Calculated properties

[r2SCAN+rVV10 on rescaled r2SCAN geometries] CuAl2 (space group I4/mcm), H migration by the interstitial mechanism (remark: not checked against measurements; in at least one functional the barrier is too small to resolve): diffusion barrier along [001] without ZPE correction = 0.06 eV, diffusion barrier along [001] with r2SCAN zero-point correction = 0.00 eV
[r2SCAN meta-GGA] Na_Ti substitutional defect in amorphous Ti42Si8N50, avg. over sites (remark: not checked against measurements; a learned potential made the glass; other atoms move most in some hops; some hops don't start from their lowest state; sites were chosen for an easy hop of the host's atom): vacancy exchange barrier with a neighboring Ti vacancy = 0.30 eV
[r2SCAN+rVV10//rev-vdW-DF2] the reaction MoCp2* → Mo(Cp)* + (Cp)* on Si-terminated Mo3Si(110) (remark: the same calculation in rev-vdW-DF2 missed its lab check): activation energy (Ea) relative to the adsorbed reactant state = 0.24 eV
[r2SCAN+rVV10//rev-vdW-DF2] the reaction (MeCp)* + O* → cyclo[C(CH2)CHCHCHCH]* + OH* on Ir(111) (remark: the same calculation in rev-vdW-DF2 missed its lab check; the barrier may be too low, as DFT didn't follow the whole path): activation barrier with respect to the separately adsorbed reactants = 1.15 eV
[rev-vdW-DF2] CH2CHCH2 adsorbed on Mo(110), A = 1.12 nm² (remark: a forced packing, past saturation): average formation energy per adsorbate at a coverage of 6.2 nm⁻², relative to gas-phase CH4 and H2 = 2.49 eV, average formation energy per adsorbate at a coverage of 7.1 nm⁻², relative to gas-phase CH4 and H2 = 2.88 eV
[LDA on r2SCAN+rVV10 geometries] freestanding (111)-oriented cubic fluorite CeO2 (Fm-3m) film 2 cation layers thick, adsorbate-free (remark: not checked against measurements): E_surf (mean of both faces) = 1.0 J m⁻², energy relative to the bulk cubic (fluorite, Fm-3m) phase = 808.0 meV per cation, absolute vacuum-level difference between the two surfaces = 0.00 eV
[PBEsol + defect scattering theory] Al3Nb (space group #139), Ru_Al, Al sublattice 4d, Strukturbericht D0_22 (remark: not checked against measurements; only the initial slope, as a whole at.% may add far less; may not be converged with the cell's size): isotropic average of the dilute-limit defect resistivity per at.% = 337 μΩ cm per at.%
[ωB97M-V without VV10//ωB97X-D3(BJ)] gaseous BeBr2, name: beryllium dibromide: electric dipole moment = 0.00 D